DFT results

| Compound | Symmetry | System | Theory | Remark | Result |
|---|---|---|---|---|---|
| MgNi$_{6}$Ge$_{6}$ | P6/mmm, no. 191 | r2SCAN structure | r2SCAN with spin–orbit coupling + Boltzmann transport with a constant mean free path | not checked against measurements | Δρ$_{⊥}$/ρ$_{0}$ (orbital, averaged over three axes, Bλ = 100 T·nm) 2.7 %; Δρ$_{⊥}$/ρ$_{0}$ (orbital, averaged over three axes, Bλ = 1000 T·nm) 71 %; orbital magnetoresistance with field parallel to current (average of three axes, B times mean free path = 100 T nm) 1.5 %; orbital magnetoresistance with field parallel to current (average of three axes, B times mean free path = 1000 T nm) 26 % |
| gas-phase reaction [MgBr2]2 → 2 MgBr2 | - | - | a collision-limit estimate on PBE0-D3(BJ) | not checked against measurements | log10 of the upper-bound first-order rate constant (s⁻¹) in the high-pressure limit at 200 °C -0.9; log10 of the upper-bound first-order rate constant (s⁻¹) in the high-pressure limit at 300 °C 2.2; log10 of the upper-bound first-order rate constant (s⁻¹) in the high-pressure limit at 400 °C 4.4 |
| thermal ALD cycle MoF$_{5}$ → purge → SiH$_{4}$ → purge for MoSi$_{2}$ on Si-terminated MoSi$_{2}$(112) of the tetragonal phase | - | doses: 10 Pa for 2 s then 100 Pa for 10 s, with 5 s purges | a mean-field microkinetic model on optB88-vdW//rev-vdW-DF2 (worse than guessing on published processes) | this model missed its lab check; growth from the precursor alone may be false; saturation is unsure, as dense layers rebuild the surface; unlimited, CVD-like growth from an endless supply of gas, off the film's composition; the outcome rests on a by-product's vapour pressure, which is very unsure | net areal density of Mo atoms added per cycle at 200 °C 640 atoms/nm²; net areal density of Si atoms added per cycle at 200 °C 0.00 atoms/nm² |
| AlMe2Cl adsorbed on α-cristobalite SiO2(101) with 4.9 OCH3 per nm² | - | coverage 0.61 per nm², reacted: split into AlCH3Cl (on O) and C2H6 (with CH3 from the surface, unbound), 1 Al-C bond opened | ωB97M-V//r2SCAN+rVV10 | not checked against measurements; counts from the monomer, though the vapour can be largely dimers; other products may be lower | energy of reactive adsorption from the gas phase, negative for exothermic adsorption -3.35 eV |
| Ti(0001) whose terrace holds 0.8 Cl atoms per nm² | - | etch step *TiCl2 + *Cl → TiCl3(g) (the Ti is an adatom, and takes Cl from the terrace), 1.19 nm² cell | RPBE//r2SCAN+rVV10 | not checked against measurements; its electronic state is in doubt; other bonds change too; r2SCAN+rVV10's magnetism here may be an artefact; the open-shell product is less sure | reaction energy to the separated products 3.61 eV; product desorption energy 3.44 eV; negative of the adsorption energy of the gaseous product in its most stable adsorbed form found 3.36 eV |
| amorphous mixed oxide of indium, gallium and zinc in the atomic proportions 3:1:1 | - | O atom (neighbours Ga at 2.10 Å (which has 5 O), In at 2.16 Å (6 O), In at 2.17 Å (6 O), In at 2.28 Å (4 O); 3.08 Å from the defect) at an O vacancy (charge +1; the missing O was bonded to 4 In; nearest metals In at 2.1 Å, In at 2.2 Å, In at 2.6 Å, In at 2.6 Å and In at 3.7 Å) | LAK on r2SCAN geometries | not checked against measurements; a learned potential made the glass; it may ionize in a larger cell; this form is never the stable one in HSE06 | A$_{iso}$(¹⁷O) -61.3 MHz; smallest-magnitude principal value of the ¹⁷O hyperfine tensor -53.1 MHz; ¹⁷O HFC tensor principal value of intermediate magnitude -53.3 MHz; ¹⁷O HFC tensor principal value of greatest magnitude -77.4 MHz |
| purple plague (AuAl$_{2}$) | - | r2SCAN structure | r2SCAN with spin–orbit coupling | - | ⟨v$_{F}$⟩ 11.5 ×10⁵ m/s |
| gas-phase ion-pair formation e⁻ + GaH2(NMe2) → GaH(NMe2)⁺ + H⁻ + e⁻ | - | - | PBE0-D3(BJ)//ωB97X-D3(BJ) | not checked against measurements | 0 K thermochemical limit for the reaction 9.34 eV |